Computed values

With r²SCAN+rVV10, we obtain for an isolated slab with 6 metal-atom layers built from bulk P21/c ZrO2 in the (-111) orientation (bare, doped with 2 N for O and 1 O vacancy per 44 Å² cell, dopants in the middle layers) (remark: not checked against measurements) a mean number of cations bound to N of 4, a mean N bond distance of 2.145 Å, a mean net atomic charge of N from Bader analysis of -1.69 e, a shortest distance from O vacancy to N of 2.24 Å, a shortest N–N distance of 3.71 Å and a bond-vector change averaged over bonds far from the dopants of 0.04 Å.